1. niobium trialuminide [I4/mmm], anti-site disordering, D0₂₂ structure, long-range order parameter S = 0.50, with 1 for perfect order and 0 for a random alloy: PBEsol (remark: a cell changed shape, which a film might not allow) minimum Nb–Nb nearest-neighbor distance 2.72 Å, shortest Nb–Al distance 2.65 Å, minimum Al–Al nearest-neighbor distance 2.68 Å